At the PBE0-D3(BJ) on r2SCAN+rVV10 geometries level, the reaction Si-CH3 + HBr → Si-Br + CH4 of one molecule with one Si-CH3 bond in amorphous Si40C44H60 (SiC:H, [H] = 42 at.%) (at one 1.89 Å bond picked for a low product, with the attacked Si bonded to 4 C, and the leaving C to 3 H and 1 Si at angles of 104°, 109° and 122° to the bond) (remark: not checked against measurements; the glass is a bond-switching model) shows an initial-state energy (molecule next to the bond) referenced to the free gas and the bare glass of -0.37 eV.
At the DD-RSH-CAM level, beryllium incorporated on the germanium sublattice (BeGe) in cristobalite-like germanium diselenide (space group I-42d) (remark: a further charge may be stable) shows a highest thermodynamically stable charge state of 0.00 e and a lower limit of the stable charge states of -2 e.